Calculated properties

| crystal | symmetry | theory | remark | mixing enthalpy with respect to P2/m NbRh and P2/m NbCo [meV per atom] |
|---|---|---|---|---|
| Nb6Co5Rh | C2/m | GAM | doubtful: it includes the strain energy of another functional's geometry | 12.46 |